DFT results

According to r2SCAN meta-GGA, Zn<sub>6</sub>IrSr<sub>2</sub> (P-3m1, #164) has a Sr-site V<sub>zz</sub> of 2.00 ×10²¹ V/m², a η<sub>Q</sub>(Sr) of 0.00, an unsigned quadrupole coupling constant (QCC) of Sr of 14.7 MHz, a highest NQR transition frequency for Sr of 2.46 MHz, a Zn-site V<sub>zz</sub> of -5.44 ×10²¹ V/m² and a η<sub>Q</sub>(Zn) of 0.19.
According to r2SCAN meta-GGA, RuHfBaO<sub>6</sub> (P312, #149) has a Ba-site V<sub>zz</sub> of -6.38 ×10²¹ V/m², a η<sub>Q</sub>(Ba) of 0.30, an unsigned quadrupole coupling constant (QCC) of Ba of 36.4 MHz, a highest NQR transition frequency for Ba of 18.5 MHz, a Hf-site V<sub>zz</sub> of 13.1 ×10²¹ V/m² and a η<sub>Q</sub>(Hf) of 0.11.
At the r2SCAN+rVV10 level, C9H11Cl2NO2 (C2/m) shows a N-site V<sub>zz</sub> of -7.26 ×10²¹ V/m², a η<sub>Q</sub>(N) of 0.43, an unsigned quadrupole coupling constant (QCC) of N of 3.59 MHz and a highest NQR transition frequency for N of 3.08 MHz.
At the r2SCAN+rVV10 level, Ba<sub>3</sub>Te<sub>2</sub> (R-3m, #166) shows a Te-site V<sub>zz</sub> of 1.33 ×10²¹ V/m² and a η<sub>Q</sub>(Te) of 0.00.
At the r2SCAN+U level, SnFeSr<sub>4</sub>O<sub>8</sub> (P4/mmm, #123) shows a Fe-site V<sub>zz</sub> of -4.97 ×10²¹ V/m², a η<sub>Q</sub>(Fe) of 0.00, a Sn-site V<sub>zz</sub> of -0.33 ×10²¹ V/m² and a η<sub>Q</sub>(Sn) of 0.00.
At the r2SCAN+rVV10 level, Cu<sub>2</sub>Ge<sub>3</sub>Te<sub>4</sub> (C2/m, #12) shows a Cu-site V<sub>zz</sub> of -1.77 ×10²¹ V/m², a η<sub>Q</sub>(Cu) of 0.75, an unsigned quadrupole coupling constant (QCC) of Cu of 9.41 MHz and a highest NQR transition frequency for Cu of 5.13 MHz.
According to r2SCAN+U, VMnAgCl<sub>6</sub> (P-31c, #163) has a V-site V<sub>zz</sub> of 7.48 ×10²¹ V/m², a η<sub>Q</sub>(V) of 0.00, an unsigned quadrupole coupling constant (QCC) of V of 9.40 MHz, a highest NQR transition frequency for V of 2.01 MHz, a Cl-site V<sub>zz</sub> of -9.65 ×10²¹ V/m² and a η<sub>Q</sub>(Cl) of 0.63.
According to r2SCAN+rVV10, C<sub>14</sub>H<sub>15</sub>BrClN<sub>3</sub>O<sub>3</sub> (P-1, #2) has a Br-site V<sub>zz</sub> of 75.6 ×10²¹ V/m², a η<sub>Q</sub>(Br) of 0.20, an unsigned quadrupole coupling constant (QCC) of Br of 564 MHz, a highest NQR transition frequency for Br of 284 MHz, a Cl-site V<sub>zz</sub> of 36.4 ×10²¹ V/m² and a η<sub>Q</sub>(Cl) of 0.17.
At the r2SCAN meta-GGA level, Ir<sub>6</sub>YGe<sub>3</sub>Si (P-6m2, #187) shows an Y-site V<sub>zz</sub> of -4.31 ×10²¹ V/m², a η<sub>Q</sub>(Y) of 0.00, a Ge-site V<sub>zz</sub> of 7.08 ×10²¹ V/m², a η<sub>Q</sub>(Ge) of 0.86, an unsigned quadrupole coupling constant (QCC) of Ge of 33.5 MHz and a highest NQR transition frequency for Ge of 5.24 MHz.
According to r2SCAN meta-GGA, Sn<sub>2</sub>GaCa<sub>2</sub> (P4/mbm, #127) has a Ca-site V<sub>zz</sub> of 1.50 ×10²¹ V/m², a η<sub>Q</sub>(Ca) of 0.54, an unsigned quadrupole coupling constant (QCC) of Ca of 1.48 MHz, a highest NQR transition frequency for Ca of 0.308 MHz, a Ga-site V<sub>zz</sub> of -0.98 ×10²¹ V/m² and a η<sub>Q</sub>(Ga) of 0.00.
According to r2SCAN+rVV10, C<sub>10</sub>H<sub>10</sub>ClFN<sub>2</sub>OS (P-1, #2) has an O-site V<sub>zz</sub> of -14.8 ×10²¹ V/m², a η<sub>Q</sub>(O) of 0.16, an unsigned quadrupole coupling constant (QCC) of O of 9.16 MHz, a highest NQR transition frequency for O of 2.73 MHz, a S-site V<sub>zz</sub> of 20.1 ×10²¹ V/m² and a η<sub>Q</sub>(S) of 0.82.
At the r2SCAN meta-GGA level, NiPdCu3 (P-1) shows a Ni-site V<sub>zz</sub> of 2.85 ×10²¹ V/m², a η<sub>Q</sub>(Ni) of 0.30, an unsigned quadrupole coupling constant (QCC) of Ni of 11.2 MHz, a highest NQR transition frequency for Ni of 5.67 MHz, a Pd-site V<sub>zz</sub> of -1.94 ×10²¹ V/m² and a η<sub>Q</sub>(Pd) of 0.22.
According to r2SCAN+U, Mn<sub>4</sub>Tb<sub>2</sub>Ba<sub>2</sub>O<sub>11</sub> (Ibam, #72) has a Ba-site V<sub>zz</sub> of -6.36 ×10²¹ V/m², a η<sub>Q</sub>(Ba) of 0.07, an unsigned quadrupole coupling constant (QCC) of Ba of 36.3 MHz and a highest NQR transition frequency for Ba of 18.2 MHz.
At the r2SCAN meta-GGA level, CdCeAsO (P4/nmm, #129) shows a Cd-site V<sub>zz</sub> of -2.27 ×10²¹ V/m², a η<sub>Q</sub>(Cd) of 0.13, an As-site V<sub>zz</sub> of 6.05 ×10²¹ V/m², a η<sub>Q</sub>(As) of 0.03, an unsigned quadrupole coupling constant (QCC) of As of 45.5 MHz and a highest NQR transition frequency for As of 22.8 MHz.
At the r2SCAN meta-GGA level, rhombohedral GaLaO<sub>3</sub> shows a La-site V<sub>zz</sub> of 8.48 ×10²¹ V/m², a η<sub>Q</sub>(La) of 0.00, an unsigned quadrupole coupling constant (QCC) of La of 42.3 MHz, a highest NQR transition frequency for La of 9.06 MHz, a Ga-site V<sub>zz</sub> of 0.67 ×10²¹ V/m² and a η<sub>Q</sub>(Ga) of 0.00.
At the r2SCAN meta-GGA level, InZnCo<sub>2</sub> (Pmmm, #47) shows a Co-site V<sub>zz</sub> of -2.21 ×10²¹ V/m², a η<sub>Q</sub>(Co) of 0.04, an unsigned quadrupole coupling constant (QCC) of Co of 22.5 MHz, a highest NQR transition frequency for Co of 4.81 MHz, a Zn-site V<sub>zz</sub> of -2.27 ×10²¹ V/m² and a η<sub>Q</sub>(Zn) of 0.66.
At the r2SCAN+rVV10 level, Y<sub>8</sub>SiTe<sub>3</sub>S<sub>3</sub> (R-3m, #166) shows a Si-site V<sub>zz</sub> of 0.20 ×10²¹ V/m², a η<sub>Q</sub>(Si) of 0.00, a Te-site V<sub>zz</sub> of -6.51 ×10²¹ V/m², a η<sub>Q</sub>(Te) of 0.74, a S-site V<sub>zz</sub> of -0.75 ×10²¹ V/m² and a η<sub>Q</sub>(S) of 0.95.
At the r2SCAN meta-GGA level, Sc4Mg (I4/mmm) shows a Mg-site V<sub>zz</sub> of -0.43 ×10²¹ V/m², a η<sub>Q</sub>(Mg) of 0.00, an unsigned quadrupole coupling constant (QCC) of Mg of 2.08 MHz and a highest NQR transition frequency for Mg of 0.625 MHz.
According to r2SCAN+rVV10, NpLiRbTe<sub>3</sub> (Cmcm, #63) has a Rb-site V<sub>zz</sub> of 0.66 ×10²¹ V/m², a η<sub>Q</sub>(Rb) of 0.05, an unsigned quadrupole coupling constant (QCC) of Rb of 2.12 MHz, a highest NQR transition frequency for Rb of 1.06 MHz, a Li-site V<sub>zz</sub> of -0.037 ×10²¹ V/m² and a η<sub>Q</sub>(Li) of 0.79.
According to r2SCAN meta-GGA, Zn<sub>4</sub>Ni<sub>2</sub>La<sub>3</sub> (C2/m, #12) has a Ni-site V<sub>zz</sub> of 6.00 ×10²¹ V/m², a η<sub>Q</sub>(Ni) of 0.35, an unsigned quadrupole coupling constant (QCC) of Ni of 23.5 MHz and a highest NQR transition frequency for Ni of 12.0 MHz.
At the r2SCAN+U+rVV10 level, TiBr2 (P-3m1) shows a Ti-site V<sub>zz</sub> of 4.47 ×10²¹ V/m², a η<sub>Q</sub>(Ti) of 0.35, an unsigned quadrupole coupling constant (QCC) of Ti of 26.7 MHz, a highest NQR transition frequency for Ti of 5.65 MHz, a Br-site V<sub>zz</sub> of 0.90 ×10²¹ V/m² and a η<sub>Q</sub>(Br) of 0.99.
At the r2SCAN meta-GGA level, Fe2Co3 (C2/m) shows a Fe-site V<sub>zz</sub> of -1.07 ×10²¹ V/m² and a η<sub>Q</sub>(Fe) of 0.92.
At the r2SCAN meta-GGA level, TmMo6S8 (R-3) shows a Mo-site V<sub>zz</sub> of 3.84 ×10²¹ V/m², a η<sub>Q</sub>(Mo) of 0.68, an unsigned quadrupole coupling constant (QCC) of Mo of 2.04 MHz and a highest NQR transition frequency for Mo of 0.570 MHz.
At the r2SCAN+rVV10 level, In<sub>2</sub>AsP (P-4m2, #115) shows an In-site V<sub>zz</sub> of -0.75 ×10²¹ V/m², a η<sub>Q</sub>(In) of 0.81, an unsigned quadrupole coupling constant (QCC) of In of 14.0 MHz, a highest NQR transition frequency for In of 2.21 MHz, an As-site V<sub>zz</sub> of 1.33 ×10²¹ V/m² and a η<sub>Q</sub>(As) of 0.00.
At the r2SCAN meta-GGA level, AgRhCa<sub>2</sub>C (P4/mmm, #123) shows an Ag-site V<sub>zz</sub> of 0.75 ×10²¹ V/m², a η<sub>Q</sub>(Ag) of 0.00, a C-site V<sub>zz</sub> of -4.90 ×10²¹ V/m² and a η<sub>Q</sub>(C) of 0.00.
At the r2SCAN meta-GGA level, Fe<sub>2</sub>VTa (P4/mmm, #123) shows a Ta-site V<sub>zz</sub> of 2.75 ×10²¹ V/m², a η<sub>Q</sub>(Ta) of 0.00, an unsigned quadrupole coupling constant (QCC) of Ta of 211 MHz, a highest NQR transition frequency for Ta of 45.1 MHz, a V-site V<sub>zz</sub> of -0.20 ×10²¹ V/m² and a η<sub>Q</sub>(V) of 0.00.
At the r2SCAN+rVV10 level, HoICl<sub>2</sub> (C2/m, #12) shows an I-site V<sub>zz</sub> of -14.2 ×10²¹ V/m², a η<sub>Q</sub>(I) of 0.09, an unsigned quadrupole coupling constant (QCC) of I of 237 MHz, a highest NQR transition frequency for I of 71.0 MHz, a Cl-site V<sub>zz</sub> of -3.88 ×10²¹ V/m² and a η<sub>Q</sub>(Cl) of 0.56.
At the r2SCAN+rVV10 level, RhGeTe<sub>3</sub> (R-3, #148) shows a Rh-site V<sub>zz</sub> of 0.53 ×10²¹ V/m², a η<sub>Q</sub>(Rh) of 0.00, a Ge-site V<sub>zz</sub> of -7.21 ×10²¹ V/m², a η<sub>Q</sub>(Ge) of 0.00, an unsigned quadrupole coupling constant (QCC) of Ge of 34.2 MHz and a highest NQR transition frequency for Ge of 5.70 MHz.
According to r2SCAN meta-GGA, AlInZn (P2<sub>1</sub>/m, #11) has a Zn-site V<sub>zz</sub> of -3.55 ×10²¹ V/m², a η<sub>Q</sub>(Zn) of 0.52, an unsigned quadrupole coupling constant (QCC) of Zn of 10.5 MHz, a highest NQR transition frequency for Zn of 3.00 MHz, an In-site V<sub>zz</sub> of 6.23 ×10²¹ V/m² and a η<sub>Q</sub>(In) of 0.82.
According to r2SCAN+U, NbNiFrO<sub>2</sub>F<sub>4</sub> (C2, #5) has a Ni-site V<sub>zz</sub> of 5.13 ×10²¹ V/m², a η<sub>Q</sub>(Ni) of 0.03, an unsigned quadrupole coupling constant (QCC) of Ni of 20.1 MHz, a highest NQR transition frequency for Ni of 10.0 MHz, a Nb-site V<sub>zz</sub> of 13.6 ×10²¹ V/m² and a η<sub>Q</sub>(Nb) of 0.69.
According to r2SCAN meta-GGA, NiSc<sub>2</sub>Y (Immm, #71) has a Ni-site V<sub>zz</sub> of 3.92 ×10²¹ V/m², a η<sub>Q</sub>(Ni) of 0.99, an unsigned quadrupole coupling constant (QCC) of Ni of 15.4 MHz and a highest NQR transition frequency for Ni of 8.85 MHz.
According to r2SCAN meta-GGA, tetragonal Ge2Ru2Tm (#139) has a Ru-site V<sub>zz</sub> of 4.51 ×10²¹ V/m², a η<sub>Q</sub>(Ru) of 0.00, an unsigned quadrupole coupling constant (QCC) of Ru of 50.1 MHz, a highest NQR transition frequency for Ru of 15.0 MHz, a Ge-site V<sub>zz</sub> of 6.11 ×10²¹ V/m² and a η<sub>Q</sub>(Ge) of 0.00.